DFT results

According to DFT (r2SCAN), cubic intermetallic MoCo [Pm-3m] has a near-Fermi-level density of states (DOS, window half-width ≈ 0.2 eV) of 0.763 states/eV per atom, a mean carrier speed at the Fermi energy of 5.054 10⁵ m/s, a spin polarization near the Fermi level of 17.72 %, a highest spin magnetic moment among all atomic sites of 1.836 Bohr magnetons and a ΔE (vs. P4/mmm phase) of 34.25 meV per atom. At the DFT (LDA) level, trigonal NbMo2S3Se3 [P3m1] shows a near-Fermi-level density of states (DOS, window half-width ≈ 0.2 eV) of 0.293 states/eV per atom. According to DFT-PBEsol, InGa2BAs4 [P3m1] has a near-Fermi-level density of states (DOS, window half-width ≈ 0.2 eV) of 0.069 states/eV per atom. At the DFT-PBEsol level, tetragonal Ga2AsBi [P-4m2] shows a near-Fermi-level density of states (DOS, window half-width ≈ 0.2 eV) of 0.413 states/eV per atom and a mean carrier speed at the Fermi energy of 10.10 10⁵ m/s.